First-principles data

Compound, System, Functional, Remark, "In 1s binding energy shift without final-state effects, relative to the In average in the defect-free film [eV]", Initial-state chemical shift of the In 1s XPS binding energy from the same atom's defect-free value [eV]
amorphous indium gallium zinc oxide with an atomic ratio of In:Ga:Zn = 3:1:1, "In atom (bonded to 6 O; 3.51 Å from the defect) at an O vacancy (charge 0; the missing O was bonded to 2 In and 1 Ga; nearest metals Ga at 1.6 Å, In at 1.9 Å, In at 2.6 Å, In at 3.5 Å and In at 3.7 Å)", r2SCAN meta-GGA, not checked against measurements; a learned potential made the glass; it may ionize in a larger cell; with the core hole its sign may differ, -0.16, -0.08
a-In-Zn-O (cation ratio In:Zn = 5:1), "In atom (bonded to 5 O; to 6 O without the defect; 3.14 Å from the defect) at interstitial H (charge -1; as a hydroxyl; nearest metals In at 2.4 Å, In at 2.6 Å, In at 2.6 Å, In at 2.9 Å and In at 3.0 Å)", r2SCAN meta-GGA, "not checked against measurements; a learned potential made the glass; it may ionize in a larger cell; metals trap two of the electrons, and in HSE06 such forms are almost never as stable as charge +1; includes a lasting rearrangement of the glass; without the cell's charged background, about 0.2 eV higher per unit of positive charge; with the core hole its sign may differ", 0.21, 0.56
low-density amorphous structure of InGaZnO₄ at 5.24 grams per cubic centimetre, "In atom (bonded to 6 O; 2.86 Å from the defect) at interstitial H (charge +1; as a hydroxyl; nearest metals Zn at 2.4 Å, In at 2.6 Å, In at 2.9 Å, In at 3.1 Å and Ga at 3.2 Å)", r2SCAN meta-GGA, "not checked against measurements; a learned potential made the glass; without the cell's charged background, about 0.2 eV higher per unit of positive charge; with the core hole its sign may differ", 0.40, 0.45
amorphous In-Ga-Zn oxide (In:Ga:Zn = 4:1:1), "In atom (bonded to 5 O; 2.76 Å from the defect) at interstitial H (charge +1; as a hydroxyl; nearest metals In at 2.4 Å, In at 2.8 Å, In at 2.8 Å, In at 2.9 Å and Ga at 3.0 Å)", r2SCAN meta-GGA, "not checked against measurements; a learned potential made the glass; without the cell's charged background, about 0.2 eV higher per unit of positive charge; with the core hole its sign may differ", 0.24, -0.02
a-In-Ga-O (cation ratio In:Ga = 1:2), "In atom (neighbours O at 2.10, 2.14, 2.15 and 2.29 Å; H at 1.85 Å; nearest metal Ga at 3.08 Å; 1.85 Å from the defect) at an O vacancy holding one H (charge +1; as H on metal; the missing O was bonded to 2 In and 2 Ga; nearest metals Ga at 1.8 Å, Ga at 2.2 Å, In at 2.3 Å, In at 2.7 Å and Ga at 3.5 Å)", r2SCAN meta-GGA, "not checked against measurements; a learned potential made the glass; includes a lasting rearrangement of the glass; without the cell's charged background, about 0.2 eV higher per unit of positive charge; with the core hole its sign may differ", 0.30, 0.05
amorphous In-Ga oxide (In:Ga = 3:1), "In atom (bonded to 6 O; 2.87 Å from the defect) at interstitial H (charge -1; as H on metal; nearest metals In at 1.8 Å, In at 2.0 Å, Ga at 2.4 Å, In at 2.9 Å and In at 3.5 Å)", r2SCAN meta-GGA, "not checked against measurements; a learned potential made the glass; usually not the lowest form at this charge; includes a lasting rearrangement of the glass; without the cell's charged background, about 0.2 eV higher per unit of positive charge; with the core hole its sign may differ", -0.46, -0.18
amorphous In-Zn oxide (In:Zn = 2:1), "In atom (bonded to 5 O; to 6 O without the defect; 3.25 Å from the defect) at an O vacancy holding one H (charge -1; as H on metal; the missing O was bonded to 3 In; nearest metals In at 2.0 Å, In at 2.0 Å, In at 2.2 Å, In at 3.3 Å and In at 3.8 Å)", r2SCAN meta-GGA, "not checked against measurements; a learned potential made the glass; the structure isn't a minimum in HSE06; it may ionize in a larger cell; metals trap two of the electrons, and in HSE06 such forms are almost never as stable as charge +1; includes a lasting rearrangement of the glass; without the cell's charged background, about 0.2 eV higher per unit of positive charge; with the core hole its sign may differ", -0.13, 0.18
amorphous indium gallium zinc oxide with an atomic ratio of In:Ga:Zn = 1:2:1, "In atom (bonded to 6 O; 3.46 Å from the defect) at interstitial H (charge +1; as a hydroxyl; nearest metals Zn at 2.5 Å, Zn at 2.5 Å, Zn at 2.5 Å, Ga at 3.2 Å and Ga at 3.2 Å)", r2SCAN meta-GGA, "not checked against measurements; a learned potential made the glass; without the cell's charged background, about 0.2 eV higher per unit of positive charge; with the core hole its sign may differ", -0.08, 0.05
amorphous In-Ga-Zn oxide (In:Ga:Zn = 5:1:6), "In atom (bonded to 5 O; 2.40 Å from the defect) at interstitial H (charge -1; as a hydroxyl; nearest metals Zn at 2.1 Å, In at 2.4 Å, Zn at 2.5 Å, Zn at 2.6 Å and Zn at 2.9 Å)", r2SCAN meta-GGA, "not checked against measurements; a learned potential made the glass; the structure isn't a minimum in HSE06; it may ionize in a larger cell; metals trap two of the electrons, and in HSE06 such forms are almost never as stable as charge +1; includes a lasting rearrangement of the glass; without the cell's charged background, about 0.2 eV higher per unit of positive charge; with the core hole its sign may differ", -0.12, 0.23
amorphous indium gallium zinc oxide with an atomic ratio of In:Ga:Zn = 10:1:1, "In atom (bonded to 6 O; 3.66 Å from the defect) (the lower in shift of 2 such) at an O vacancy holding two H (charge 0; as two H on metals; the missing O was bonded to 4 In; nearest metals In at 2.1 Å, In at 2.2 Å, In at 2.3 Å, In at 2.3 Å and In at 3.4 Å)", r2SCAN meta-GGA, not checked against measurements; a learned potential made the glass; with the core hole its sign may differ, -0.38, -0.03
amorphous In-Ga-Zn oxide (In:Ga:Zn = 3:1:2), "In atom (bonded to 5 O; 2.86 Å from the defect) at an O vacancy holding two H (charge +2; as one H on metal and a hydroxyl; the missing O was bonded to 2 In, 1 Ga and 1 Zn; nearest metals In at 2.0 Å, In at 2.2 Å, Ga at 2.2 Å, Zn at 2.9 Å and Ga at 3.4 Å)", r2SCAN meta-GGA, "not checked against measurements; a learned potential made the glass; without the cell's charged background, about 0.2 eV higher per unit of positive charge; with the core hole its sign may differ", 0.13, 0.19
a-In-Zn-O (cation ratio In:Zn = 1:3), "In atom (with a share of the trapped electrons; neighbours O at 2.10, 2.17, 2.19 and 2.23 Å; nearest metal In at 2.88 Å; 3.65 Å from the defect) at interstitial H (charge -1; as a hydroxyl; nearest metals Zn at 2.3 Å, Zn at 2.3 Å, Zn at 2.4 Å, Zn at 2.5 Å and Zn at 2.7 Å)", r2SCAN meta-GGA, "not checked against measurements; a learned potential made the glass; it may ionize in a larger cell; metals trap two of the electrons, and in HSE06 such forms are almost never as stable as charge +1; includes a lasting rearrangement of the glass; without the cell's charged background, about 0.2 eV higher per unit of positive charge; with the core hole its sign may differ", 0.14, 0.72
amorphous In2O3, "In atom (neighbours O at 2.13, 2.19, 2.20 and 2.23 Å; H at 1.76 Å; nearest metal In at 3.26 Å; 1.76 Å from the defect) at an O vacancy holding one H (charge -1; as H on metal; the missing O was bonded to 3 In; nearest metals In at 2.1 Å, In at 2.4 Å, In at 2.5 Å, In at 3.2 Å and In at 3.6 Å)", r2SCAN meta-GGA, "not checked against measurements; a learned potential made the glass; it may ionize in a larger cell; metals trap two of the electrons, and in HSE06 such forms are almost never as stable as charge +1; includes a lasting rearrangement of the glass; without the cell's charged background, about 0.2 eV higher per unit of positive charge; with the core hole its sign may differ", 0.41, 0.02
amorphous indium gallium zinc oxide with an atomic ratio of In:Ga:Zn = 2:1:3, "In atom (bonded to 6 O; 3.94 Å from the defect) at interstitial H (charge -1; as H on metal; nearest metals Zn at 1.6 Å, Zn at 1.9 Å, Zn at 2.8 Å, Zn at 3.0 Å and In at 3.1 Å)", r2SCAN meta-GGA, "not checked against measurements; a learned potential made the glass; the structure isn't a minimum in HSE06; usually not the lowest form at this charge; without the cell's charged background, about 0.2 eV higher per unit of positive charge; with the core hole its sign may differ", 0.26, -0.01
amorphous indium gallium zinc oxide with an atomic ratio of In:Ga:Zn = 2:1:1, "In atom (bonded to 6 O; to 5 O without the defect; 2.98 Å from the defect) at an O vacancy (charge +2; the missing O was bonded to 2 In and 2 Ga; nearest metals In at 2.2 Å, In at 2.5 Å, Ga at 2.5 Å, Ga at 2.6 Å and In at 3.0 Å)", r2SCAN meta-GGA, "not checked against measurements; a learned potential made the glass; includes a lasting rearrangement of the glass; without the cell's charged background, about 0.2 eV higher per unit of positive charge; with the core hole its sign may differ", -0.37, -0.43
a-In-Ga-O (cation ratio In:Ga = 1:1), "In atom (bonded to 5 O; 3.85 Å from the defect) at an O vacancy (charge 0; the missing O was bonded to 2 In and 1 Ga; nearest metals Ga at 1.5 Å, In at 1.7 Å, In at 2.7 Å, Ga at 3.1 Å and Ga at 3.2 Å)", r2SCAN meta-GGA, not checked against measurements; a learned potential made the glass; with the core hole its sign may differ, 0.17, 0.08